Simulation summary

At the vdW-DF level, LaIr2Ga2 [I4/mmm] (remark: doubtful: it includes the strain energy of another functional's geometry) shows a ΔEf of -0.66 eV per atom. At the r2SCAN meta-GGA level, InGa3P2Sb2 [P3m1] (+3% biaxial strain in the (0001) plane) shows a computed band-gap energy of 0.00 eV.